Calculated properties

With r²SCAN+rVV10, we obtain for the etch step (*Ge)2(*GeH)GeH + F2(g) → (*Ge)2(*GeH)GeF + HF(g) (F2 replacing H) on Ge(100)-(2×1), with one H on each dimer atom (1.28 nm² cell) an interatomic distance between the newly bonded Ge and F atoms in the product of 1.77 Å.